First-principles data

Calculations on a Xe atom (no bond to the surface) of reacted XeF2 (split into Xe (with no bond to the surface), F (on Si) and F (on Ge)) on Si0.5Ge0.5(100)-(2×1), with one H on each dimer atom (coverage 0.82 per nm²) with r²SCAN ΔSCF on r²SCAN+rVV10 geometries (remark: its lab check passed, but had no case like this; one random arrangement of the alloy; other products may be lower) yield a Xe 3d5/2 core-electron binding energy (CEBE) from the adsorbate-free substrate's vacuum level on a scale anchored to one measured line of 675.06 eV.
Calculations on a Xe atom (no bond to the surface) of reacted XeF2 (split into Xe (with no bond to the surface) and 2 × F (on Al)) on F-terminated amorphous Al₂O₃ (7.2 F nm⁻²) (surface concentration Γ = 0.90 nm⁻²) with r²SCAN ΔSCF on r²SCAN+rVV10 geometries (remark: its lab check passed, but had no case like this; one small patch, and a learned potential made the glass; the surface is metastable, as it has a lower form; other products may be lower) yield a Xe 3d5/2 core-electron binding energy (CEBE) from the adsorbate-free substrate's vacuum level on a scale anchored to one measured line of 675.88 eV.
Calculations on a Xe atom (no bond to the surface) of reacted XeF2 (split into Xe (with no bond to the surface) and 2 × F (on Mo)) on p(2×1)-O/Mo(110) (0.5 ML, threefold hollow) (surface concentration Γ = 0.89 nm⁻²) with r²SCAN ΔSCF on r²SCAN+rVV10 geometries (remark: its lab check passed, but had no case like this; other products may be lower) yield a Xe 3d5/2 core-level binding energy (CLBE, Fermi-level reference, aligned to one measured peak) of 669.84 eV.
With PBEsol ΔSCF on r²SCAN+rVV10 geometries, we obtain for a Xe atom (no bond to the surface) of reacted XeF2 (split into Xe (with no bond to the surface) and 2 × F (on Si)) on adsorbate-free CoSi₂(111) cut to expose an intact Si-Co-Si sandwich layer (surface concentration Γ = 0.91 nm⁻²) (remark: its lab check passed, but had no case like this; other products may be lower) a Xe 3d5/2 core-level binding energy (CLBE, Fermi-level reference, aligned to one measured peak) of 669.70 eV.